| formula | method | remark | result |
|---|---|---|---|
| β-Al1.5In0.25Ga0.25O3/β-AlGaO3 on β-Ga2O3(001) | a dielectric-dependent hybrid + SOC | - | conduction band step from β-Al₁.₅In₀.₂₅Ga₀.₂₅O₃ to β-AlGaO₃ 0.00786 eV; calculated band gap E_g of β-Al₁.₅In₀.₂₅Ga₀.₂₅O₃ 6.21 eV; calculated band gap E_g of β-AlGaO₃ 6.04 eV |
| BaZrₓTi₁₋ₓO₃ (x = 0.75)/KTaO₃ heterojunction grown on PbSnO₃(001) | a dielectric-dependent hybrid + SOC | this method failed a lab check: barrier for electrons | conduction band step from BaZr₀.₇₅Ti₀.₂₅O₃ to KTaO₃ -0.358 eV |
| CdS₁₋ₓTeₓ (x = 0.875)/CdₓMg₁₋ₓTe (x = 0.9375) heterojunction grown on Cd₀.₉₃₇₅Mg₀.₀₆₂₅Te(001) | HSE06 + SOC | - | conduction band step from CdS₀.₁₂₅Te₀.₈₇₅ to Cd₀.₉₃₇₅Mg₀.₀₆₂₅Te 0.237 eV; valence band step from Cd₀.₉₃₇₅Mg₀.₀₆₂₅Te to CdS₀.₁₂₅Te₀.₈₇₅ 0.0239 eV; calculated band gap E_g of CdS₀.₁₂₅Te₀.₈₇₅ 1.10 eV; calculated band gap E_g of Cd₀.₉₃₇₅Mg₀.₀₆₂₅Te 1.36 eV |
| MgS/In0.6875Ga0.3125As0.1875P0.8125 on GaAs(110) | HSE06 + SOC | this method failed a lab check: barrier for electrons | conduction band step from MgS to In₀.₆₈₇₅Ga₀.₃₁₂₅As₀.₁₈₇₅P₀.₈₁₂₅ -0.665 eV |
| GaN/In₀.₁₈₇₅Al₀.₁₂₅Ga₀.₆₈₇₅N heterojunction grown on GaN(10−10) | HSE06 + SOC | - | conduction band step from GaN to In₀.₁₈₇₅Al₀.₁₂₅Ga₀.₆₈₇₅N -0.322 eV; calculated band gap E_g of GaN 3.22 eV; calculated band gap E_g of In₀.₁₈₇₅Al₀.₁₂₅Ga₀.₆₈₇₅N 2.79 eV |
| AlSb/GaAs0.0625Sb0.9375 on GaSb(110) | HSE06 + SOC | - | conduction band step from AlSb to GaAs₀.₀₆₂₅Sb₀.₉₃₇₅ -0.548 eV; valence band step from GaAs₀.₀₆₂₅Sb₀.₉₃₇₅ to AlSb -0.404 eV; calculated band gap E_g of AlSb 1.43 eV; calculated band gap E_g of GaAs₀.₀₆₂₅Sb₀.₉₃₇₅ 0.481 eV |
| InP/In0.5Al0.5As0.625P0.375 on In0.5Al0.5As0.625P0.375(110) | HSE06 + SOC | - | conduction band step from InP to In₀.₅Al₀.₅As₀.₆₂₅P₀.₃₇₅ 0.356 eV; valence band step from In₀.₅Al₀.₅As₀.₆₂₅P₀.₃₇₅ to InP 0.0408 eV; calculated band gap E_g of InP 1.43 eV; calculated band gap E_g of In₀.₅Al₀.₅As₀.₆₂₅P₀.₃₇₅ 1.82 eV |
| In₀.₉₃₇₅Al₀.₀₆₂₅As₀.₉₃₇₅Sb₀.₀₆₂₅/InₓAl₁₋ₓAs (x = 0.6875) heterojunction grown on GaSb(001) | HSE06 + SOC | - | conduction band step from In₀.₉₃₇₅Al₀.₀₆₂₅As₀.₉₃₇₅Sb₀.₀₆₂₅ to In₀.₆₈₇₅Al₀.₃₁₂₅As 0.309 eV; valence band step from In₀.₆₈₇₅Al₀.₃₁₂₅As to In₀.₉₃₇₅Al₀.₀₆₂₅As₀.₉₃₇₅Sb₀.₀₆₂₅ 0.0965 eV; calculated band gap E_g of In₀.₉₃₇₅Al₀.₀₆₂₅As₀.₉₃₇₅Sb₀.₀₆₂₅ 0.298 eV; calculated band gap E_g of In₀.₆₈₇₅Al₀.₃₁₂₅As 0.704 eV |